Calculated properties

compound	symmetry	system	method	energy relative to the unstrained cell [meV/atom]	mean in-plane stress, positive in tension [GPa]
C	Fd-3m	+1.6% biaxial strain in the (001) plane	GFN1-xTB (tight binding)	10.36	18.24